First-principles data

AgMgSbO4 (I-4); MACE-MPA-0 (machine-learned potential) (remark: without LO-TO splitting); highest optical phonon frequency at Γ 718 cm^-1
cubic TaRhSn (No. 216), +3% (001) biaxial strain; N12; strain energy per atom 27.15 meV/atom; average in-plane stress (tensile positive) 7.562 GPa
LiCa2NS (P4/mmm); r2SCAN+D3(BJ); cell volume per atom 17.3 Å³ per atom
rhombohedral SrCaBr2 (No. 166); DFT-PBEsol; lowest Γ-point phonon frequency excluding acoustic modes (imaginary reported as negative) 32.44 cm^-1
monoclinic VP4 (vanadium tetraphosphide) (No. 15); PET-OMat-S (machine-learned potential); lowest Γ-point phonon frequency excluding acoustic modes (imaginary reported as negative) 133.3 cm^-1
Zr3SSe5 (P3m1), -1% biaxial strain in the (0001) plane; WC; calculated minimum direct energy gap 0.829 eV
triclinic Ag2Zn2AlGaS6 (No. 1); PET-MAD-S 1.6 (machine-learned potential); compression modulus 67 GPa
orthorhombic GeSi3 (No. 63); GW (G0W0 from HSE06); calculated energy gap 1.16 eV
monoclinic Au3CuAg2 (No. 12), uniaxial [010] strain of +1.5%; HSE12s+SOC; cell volume per atom 16.7 Å³ per atom
monoclinic Hg8S6TeSe (No. 6); DFT-PBEsol; lowest Γ-point phonon frequency excluding acoustic modes (imaginary reported as negative) 19.65 cm^-1
tetragonal YLuV2O8 (No. 82), constrained to the LuInV2O8 lattice; DFT-HSE06; calculated energy gap 4.46 eV
PdTeI2 (P21/m); DFT-PBEsol; density of states within about 0.4 eV of the Fermi energy 0.232 states/eV per atom
tetragonal Rh5Cu (No. 123), at a pressure of 16 GPa; DFT-r2SCAN; volume strain ε_V -5.330 %
Mg2CuAlSe4 (I-42m); DFT-r2SCAN; cell volume per atom 23.9 Å³ per atom
monoclinic Fr2Ga2P2O (No. 12); DFT-HSE06; ρ 6.009 g/cm^3; ⟨d_NN⟩ 2.437 Å; length of lattice vector a 12.12 Å; unit-cell parameter b 4.021 Å; length of lattice vector c 8.705 Å; β (conventional cell) 120.1 deg
monoclinic SrGe2I6 (No. 12); r2SCAN+rVV10; ΔH_f -1.10 eV/atom
tetragonal InO (indium monoxide) (No. 139); DFT-PBEsol (remark: without LO-TO splitting); highest optical phonon frequency at Γ 514 cm^-1
triclinic SrB2ZrS3O3 (No. 1); PBE0-1/3; compression modulus 60 GPa
tetragonal TaSiSb (No. 129); DFT-r2SCAN; ρ_0 × λ (∥ c) 49.21 10⁻¹⁶ Ω m²
hexagonal RbKNaAs (No. 186); BLYP (remark: without LO-TO splitting); highest optical phonon frequency at Γ 139 cm^-1
tetragonal Pt5InP (No. 123); DFT-PBEsol; bulk resistivity at room temperature 16.0 μΩ-cm
MgHgTe2 (P3m1), at 4 GPa; DFT-PBEsol; cell volume per atom 31.3 Å³ per atom
cubic CaYCuZn (No. 216); WC; ΔH_f -0.16 eV/atom
tetragonal BaPbF4 (No. 123); DFT-r2SCAN; ρ 6.287 g/cm^3; ⟨d_NN⟩ 2.599 Å; length of lattice vector a 4.283 Å; length of lattice vector c 6.055 Å; Pb-site bond length averaged over the 4 nearest neighbours 2.588 Å